DFT results

With BEEF-vdW on rev-vdW-DF2 geometries, we obtain for an ordered monolayer of the sulfonic acid C8H18O3S (R-SO3H → RSO3* + ½ H2, R = octyl) on bare Ag(111) (3.47 molecules per nm², 1 per cell) (remark: not checked against measurements) a monolayer formation energy per molecule from the uncoated substrate and the vapor (negative values favorable) of -1.02 eV and a work function Φ of the uncoated substrate of 4.68 eV.
With dielectric-dependent range-separated hybrid r2SCAN, we obtain for the Al adatom on freestanding monolayer β-antimonene (remark: such values missed their lab check) a donor level (+/0) above E$_{v}$ of 0.40 eV, a donor ionization energy (+/0) of 2.13 eV, a (+1/0) transition level referenced to vacuum of -5.23 eV, an acceptor ionization energy (0/−) of 1.73 eV, an acceptor level (0/−) below E$_{c}$ of 0.80 eV and a (0/-1) transition level referenced to vacuum of -3.90 eV.
Calculations on a $\mathrm{Ga_{Ti}}$ center in cubic strontium titanium trioxide with DD-RSH-CAM (remark: this method missed its lab check) yield a transition level (+/−) above E$_{v}$ of 1.13 eV and a transition level (+/−) below E$_{c}$ of 3.14 eV.
With PBEsol ΔSCF on r2SCAN+rVV10 geometries, we obtain for a C atom (in a molecule with no bond to the surface; bonded to 3 H and O) of intact adsorbed MeOH on fully oxygen-covered TiN(111), with the O adatoms extending the N sublattice and a third of them carrying H (coverage 1.08 × 10¹⁴ cm⁻²) (remark: its lab check passed, but had no case like this; an idealized termination; the hole is probably overscreened in this small cell; a charge-transfer final state, so the main line may lie higher) a C 1s binding energy (referenced to the Fermi level, calibrated to one measured line) of 287.28 eV.
Calculations on interstitial C at the Σ17 (1 $\bar{5}$ 5)/($\bar{7}$ $\bar{1}$ 1) asymmetric grain boundary (61.9°) in fluorite CoSi$_{2}$ (rank 76 among 107 sites, lowest MLIP energy first, solute density 0.99 nm⁻²) with RPBE (remark: not checked against measurements; may depend on the cell's size) yield a segregation energy relative to the most stable site in bulk CoSi$_{2}$ (negative if bound) of 0.92 eV.
Calculations on the elementary step CH$_{3}$CH* → CH$_{3}$* + CH* on Ti$_{5}$Si$_{3}$(0001) with mixed Si/Ti termination with harmonic transition-state theory on r2SCAN+rVV10//rev-vdW-DF2 (remark: the same calculation in rev-vdW-DF2 missed its lab check on barriers; run without spin, with rev-vdW-DF2's change with spin added; the program warned about an electronic state) yield a log10 k$_{fwd}$ (s⁻¹) at 200 °C of 2.2, a log10 k$_{fwd}$ (s⁻¹) at 300 °C of 4.3, a log10 k$_{fwd}$ (s⁻¹) at 400 °C of 5.9 and a log10 of the site-normalized backward rate constant in s⁻¹ at unit coverages, 300 °C of -5.0.
Calculations on (Lu, F) co-doped rutile TiO$_{2}$ with 1 Lu replacing Ti and 1 F replacing O in 16 formula units (most stable ordering identified (Cm), optimized at zero stress, undistorted rutile axes labeled so that a ≤ b) with r2SCAN+rVV10 (remark: this method missed its lab check; the rutile cell can't hold a distortion that may lower it; the cell is polar, so this may be a frozen ferroelectric's response; undoped rutile TiO2 comes out much too soft) yield a soft-mode frequency (E ∥ a) of 41 cm-1, a b-axis soft-mode frequency of 41 cm-1, a c-axis soft-mode frequency of 35 cm-1, a ratio of the soft-mode dielectric strength to the ionic permittivity along a of 0.17, a ratio of the soft-mode dielectric strength to the ionic permittivity along b of 0.17 and a soft-mode fraction of the ionic dielectric constant along c of 0.67.
With HSE06 on r2SCAN geometries, we obtain for an In atom (bonded to 6 O at 2.11 to 2.29 Å) in non-crystalline In–Ga–Zn oxide with [In]:[Ga]:[Zn] = 3:2:1 (sample 3, generated by quenching, no defect introduced) (remark: such values missed their lab check, which had only other elements; a learned potential made the glass; the sign means little, as η is near 1) a ¹¹⁵In quadrupolar coupling constant C_Q of 142 MHz.
Calculations on the aqueous conversion of [Ti(C7H4O3)(OH)4]²⁻ (octahedral, singlet, ligand bound by 1 carboxyl O and 1 phenolic O) to [TiO(C7H4O3)(OH)2]²⁻ (square pyramidal, singlet, ligand bound by 1 carboxyl O and 1 phenolic O) (balanced by liquid water; ligand, in any protonation state: salicylate) with PBE0-D3(BJ)/SMD//B3LYP-D4 with no outer waters (remark: not checked against measurements) yield a standard Gibbs energy difference (products − reactants) at 25 °C of -21.8 kJ/mol.
With HSE06 on r2SCAN+rVV10 geometries, we obtain for (Zn, Hf) co-doped layered hexagonal AlN with 8.33% Zn and 8.33% Hf on the cation sites, layers held flat (epitaxial constraint: wurtzite-phase (0001), biaxial strain +2%, single quasirandom configuration, Al$_{40}$Zn$_{4}$Hf$_{4}$N$_{48}$) (remark: not checked against measurements) a ΔE vs. wurtzite film of 230.4 meV per formula unit.
Calculations on the reaction O-AlH2(NEtMe2)* + H2O → O-AlH(OH)(NEtMe2)* + H2 (co-reactant's ligand exchange; following O-H* + AlH3(NEtMe2) → O-AlH2(NEtMe2)* + H2; the grafted Al is bonded to one O and one OH of the surface) on hydroxylated α-Al$_{2}$O$_{3}$(0001) surface (15.3 bridging OH nm⁻²) (cell cross-section 1.37 nm² parallel to the surface) with RPBE//r2SCAN+rVV10 (remark: not checked against measurements; other bonds change too) yield an E$_{rxn}$ (separated products vs. separated reactants) of -0.82 eV, an E$_{rxn}$ with the gaseous product still adsorbed, relative to the separated reactants of -0.80 eV and a desorption energy E$_{des}$ (gaseous product) of -0.02 eV.
Calculations on the band of the C-C stretch of CH3 bonded to C (mixed with the rock of CH3 bonded to C; the higher in wavenumber of 2 such; 3 modes per cell) at the reacting site after the step Si-H* + Hf(NEtMe)4 → Si-Hf(NEtMe)3* + HNEtMe on Si0.5Ge0.5(100)-(2×1), with one H on each dimer atom (1.2 nm² cell) with rev-vdW-DF2 (remark: one random arrangement of the alloy; the product may have lower forms) yield a mean length of the bonds involved in the stretch of 1.530 Å.
With r²SCAN, we obtain for the $\mathrm{Zr_{Hf}}$–$\mathrm{N_{i}}$ pair in monoclinic hafnium(IV) oxide (space group P2$_{1}$/c) (net charge -1, at the O lattice position having 3 Hf atoms 2.04 to 2.14 Å away) (remark: such values missed their lab check) a defect-induced change in the 1s binding energy of one oxygen atom 4.2 Å from the center of the defect (initial-state model, relative to the perfect crystal) of -0.30 eV.
With r²SCAN, we obtain for BP (F-43m) with Ge on 1.56% of the P sites (6.7×10²⁰ cm⁻³) (periodic array of neutral dopants, at the undoped r2SCAN lattice, site symmetry -43m) (remark: not checked against measurements) an interatomic distance from Ge averaged over its first nearest neighbors (1NN) of 2.049 Å, a displacement of the Ge atom from its ideal lattice site of 0.00 Å and an average first-nearest-neighbor (1NN) distance at the host site prior to substitution of 1.964 Å.
With optB88-vdW//rev-vdW-DF2, we obtain for H$_{2}$O adsorbed on the Ir(111) surface with 1.9 preadsorbed Cp ligands per nm² (1.61 nm² of surface per periodic cell) (remark: the same calculation in rev-vdW-DF2 missed its lab check on clean surfaces; the layer rearranges into a lower form than its reference; the clean surface's cell may differ in width; it binds differently on the clean surface) a ΔE$_{ads}$ relative to the clean surface (positive = weaker adsorption) of 0.11 eV.
Calculations on Zn_Si point defect close to the interface of amorphous SiO$_{2}$ on amorphous InGaZnO$_{4}$ (1.0 Å into the amorphous SiO2 from interface 1, at a site bonded to 4 O, Fermi level at the VBM of amorphous InGaZnO4, against hcp Zn and Si) with r²SCAN (remark: one site in one model; includes a wider rearrangement of the stack; not converged with the cell's size; not checked against measurements) yield a defect formation energy E$_{f}$ for q = +2 of 7.30 eV and a defect formation energy E$_{f}$ for q = +1 of 7.44 eV.
With PBEsol on r2SCAN geometries, we obtain for the Te PKA in Sb$_{2}$Te$_{3}$ (diantimony tritelluride) (tetradymite structure, recoil atom with 6 Sb bonds, 140-atom supercell at 0 K, r2SCAN+rVV10 equilibrium lattice, kicked along [0.09 0.91 -1 -0.23], 41° off the nearest bond, line of flight 0.9 Å from the Te atom 4.3 Å ahead, one trajectory, recoil energy 17.2 eV) (remark: not checked against measurements) a trajectory's peak potential energy above that of the defect-free crystal of 11.72 eV.
With DD-r2SCAN, we obtain for Mg on Si's site next to interstitial F in 4H-SiC (space group P63mc) (on the quasi-cubic site of Si, net spin 2 μB at charge +1 and 1 μB at charge 0) (remark: the spin is unsure; the carrier changes its orbital on the way; such barriers missed their lab check, and real ones can be far lower) an E$_{b}$,p (classical, CC diagram, q = 0 before capture) of 0.12 eV and a Marcus activation energy for hole capture by the defect in charge state 0 of 0.03 eV.
Calculations on an O atom (bonded to 1 In and 3 Zn; 3.82 Å from the defect) at interstitial H (charge -1; as a hydroxyl; nearest metals Zn at 2.4 Å, Zn at 2.4 Å, In at 2.6 Å, Zn at 2.7 Å and In at 2.9 Å) in amorphous In-Zn-O with In:Zn = 1:5 with LAK on r2SCAN geometries (remark: such values missed their lab check; a learned potential made the glass; it may ionize in a larger cell; metals trap two of the electrons, and in HSE06 such forms are almost never as stable as charge +1) yield a NQCC C_Q for ¹⁷O of -1.88 MHz.
Calculations on C on S's site next to Cl on S's site in 2H-MoS2 (space group P63/mmc) (2H polytype, at the measured lattice, charge +1, C3v symmetry, local vibrational mode: the 2nd highest of 2, 2-fold degenerate) with r²SCAN yield a harmonic isotopic shift Δν relative to ¹²C on ¹³C labeling of the defect's C atom of -22.6 cm-1.
Calculations on one S atom captured by the Al monovacancy in AuAl$_{2}$ (gold dialuminide) (space group Fm$\bar{3}$m) with RPBE on rescaled r2SCAN geometries (remark: not checked against measurements; the lowest interstitial has a host atom off its site, which may take a high barrier to reach; in the undisturbed crystal it would dissolve less, bind to vacancies more strongly and perhaps move faster) yield a base-10 logarithm of the number of vacancies per host atom needed to bind half of the sulfur atoms at 100 °C of -22.1, a base-10 logarithm of the number of vacancies per host atom needed to bind half of the sulfur atoms at 400 °C of -12.3 and a base-10 logarithm of the number of vacancies per host atom needed to bind half of the sulfur atoms at 800 °C of -7.7.
Calculations on a random O atom in non-crystalline In–Ga–Zn oxide with [In]:[Ga]:[Zn] = 2:1:3 (defects: none) with r2SCAN with a full core hole (remark: such values missed their lab check; a learned potential made the glass) yield a site-averaged O K-edge XANES centroid (56 sites, range 528–548 eV, broadening 1 eV, aligned to the experimental ZnO peak) of 538.46 eV, a spectral centre of mass of the O K-edge absorption (528 to 548 eV, 1 eV smearing, calibrated using the measured peak of ZnO, minimum among 56 sites) of 537.80 eV, a center of gravity of the O K-edge absorption spectrum between 528 and 548 eV (broadened by 1 eV, calibrated against the measured peak of ZnO, highest of 56 sites) of 539.11 eV, a 1σ width of the distribution of O K-edge spectral centroids over 56 absorbing sites of 0.28 eV, a spectral centroid E$_{c}$ of the O K-edge absorption over 528–548 eV at 1 eV broadening, calibrated using the measured ZnO peak and averaged over the 3 sites with 1 Ga + 2 Zn coordination of 538.68 eV and a spectral centroid E$_{c}$ of the O K-edge absorption over 528–548 eV at 1 eV broadening, calibrated using the measured ZnO peak and averaged over the 3 sites with 1 Ga + 3 Zn coordination of 538.42 eV.
Calculations on the reaction O2* → 2 O* on Ru(0001) precovered with 5.9 CO per nm² (1.02 nm² cell) with harmonic transition-state theory on RPBE//rev-vdW-DF2 (remark: an adsorbed state may be short-lived; no saddle, as the path falls straight to the products) yield a log10 k$_{fwd}$ (s⁻¹) at 200 °C of 11.8, a log10 k$_{fwd}$ (s⁻¹) at 300 °C of 11.9 and a log10 k$_{fwd}$ (s⁻¹) at 400 °C of 12.0.
Calculations on CHF3 adsorbed on hydroxylated β-Ga2O3(010), with 5.8 terminal OH and 5.8 bridging OH per nm² (coverage 0.73 per nm², intact) with r2SCAN+rVV10 (remark: not checked against measurements) yield an adsorbate binding energy E$_{b}$ (more negative = stronger binding) of -0.59 eV.
Calculations on amorphous Si2N2O with 1.7 NH2, 3.4 OH and 3.4 NH per nm², after adsorbing 3.4 HCl per nm² (1.18 nm² cell) with r2SCAN+rVV10 (remark: a rebuilt layer, which a real surface needn't reach; one patch of a glass that a learned potential made; the starting surface has a lower form) yield an E$_{vac}$(modified) − E$_{vac}$(unmodified), each relative to the potential deep in the slab of 0.84 eV.
With PBEsol + Landauer transport, we obtain for O at the Σ17 (530)[001] symmetric tilt grain boundary in bcc W (interstitial, 1.14 solute atoms per nm²) (remark: the same calculation in r2SCAN missed its lab check on pure metals' clean boundaries; the solute changed the boundary's structure; may not be converged) a solute-induced increase in specific grain boundary resistance of -0.070 fΩ m², an area-normalized resistance of 1.33 fΩ m², an average reflection probability R of 55.1 % and an areal Landauer conductance of 0.4139 ×10¹⁵ S/m².
With rev-vdW-DF2, we obtain for atomically adsorbed hydrogen on Cl-covered TaSi$_{2}$(10$\bar{1}$2) (Si-terminated, initial Cl coverage 5.2 per nm²) (1.53 nm² of surface per periodic cell) a d$_{min}$(H–Si), adsorbate H to surface Si of 1.51 Å.
Calculations on the reaction of H$_{3}$O⁺(aq) with the SiCN model cluster SiF$_{3}$-N(CH$_{3}$)SiH$_{3}$ that hydrolyzes the Si–N bond (explicit solvation by 3 further H2O, 1 mol dm⁻³ etchant, by an associative mechanism) with PBE0-D3(BJ)/SMD//B3LYP-D4 (remark: this method missed its lab check; no saddle was found, so a constrained structure stands in for it) yield a G(TS1) − G(separated reactants) for Si–O formation at 25 °C of 60.2 kJ/mol and a G$_{rel}$ of the 4th TS (Si–N bond-breaking step, 25 °C, separated reactants as reference) of 23.5 kJ/mol.
With HSE, we obtain for an O vacancy with added Cl near the interface of Si4O5N2 on Si(001) (0.3 Å into the amorphous Si4O5N2 from interface 1) (remark: one site in one model; its depth differs with its charge; this method missed its lab check) an a$_{iso}$ (29Si, atom with the most spin, q = 0) of -276.5 MHz.
With rev-vdW-DF2//r2SCAN+rVV10, we obtain for the etch step *InBr + Br2(g) → *InBr-Br + Br (on 1 As), where Br is shared with In (Br2 splitting its Br-Br bond; once the site has reacted with 1 Br2) on unpassivated InAs(110) surface (simulation cell with a 1.57 nm² cross-section parallel to the surface) (remark: not checked against measurements; a barrierless path may exist; a higher saddle may lie on the way; a lower path may exist; other bonds change too; the product isn't quite the equation's; the saddle covers only a later part of the step; the saddle covers only part of the step) a transition-state energy relative to the final state, E$_{TS}$ − E$_{FS}$ of 0.03 eV.
With rev-vdW-DF2, we obtain for Mg in place of one Si atom 5.4 Å below the Sc-terminated ScSi(010) surface (axes c < a < b) a height of the magnesium atom over the uppermost atoms of the pristine surface of -5.23 Å, a Mg displacement from the ideal lattice site of 0.16 Å, a nearest-neighbor Mg–Si distance of 2.56 Å, a nearest-neighbor Mg–Sc distance of 2.82 Å, a Mg Bader charge of 0.39 e and a maximum atomic displacement d$_{max}$ in the host of 0.22 Å.
Calculations on Zr-doped SrTiO$_{3}$ perovskite (6 Zr replacing Ti per 8 f.u.) (SQS, no configurational averaging, zero stress, space group: P21, pseudocubic axes: a ≤ b ≤ c) with DFT-LDA (remark: the same calculation in r2SCAN+rVV10 missed its lab check; the cell is polar, so this may be a frozen ferroelectric's response; omits the quantum motion that keeps real SrTiO3 non-polar) yield a ratio of the soft-mode dielectric strength to the ionic permittivity along a of 0.10.